Calculated properties

O4TiZn2 (P4322), neutral Ti vacancy, pure-element reservoirs, 28-atom supercell by PET-OMat-S (machine-learned potential) → E_form 13.1 eV
trirutile Fe2O6Te, neutral O vacancy (site 1 of 2), pure-element reservoirs, 36-atom supercell by DFT-PBE (remark: not the ground state) → E_form 1.7 eV
C2Si9Sn (Cm), neutral H interstitial, supercell size: 36 atoms by DFT-PBEsol → average DOS within approximately ±0.4 eV of the Fermi level 0.154 states/eV per atom
CNTi4 (I-4m2), O atom occupying a N lattice site, 1/5 substitution by MACE-MPA-0 (machine-learned potential) → substitution energy E_sub -1.6 eV
wurtzite SZn(11-20), thickness t = 11.3 Å by DFT (LDA) (remark: doubtful: it includes the strain energy of another functional's geometry) → γ_surf 0.6 J m-2
Cd2Mg2S2SeTe (Pm) by DFT-PBEsol → average nearest-neighbor distance around Cd (CN = 4) 2.630 angstrom, average nearest-neighbor distance around Mg (CN = 4) 2.565 angstrom
AlIn3N4 (P-43m) by PET-OMat-S (machine-learned potential) → compression modulus 135 GPa
NbPS(0 0 1) (Immm), thickness t = 17.8 Å by DFT-PBEsol → average distance from each atom to its closest neighbor 2.439 angstrom, film thickness measured between the outermost atomic centers 16.57 angstrom, separation of the closest pair of atoms 2.229 angstrom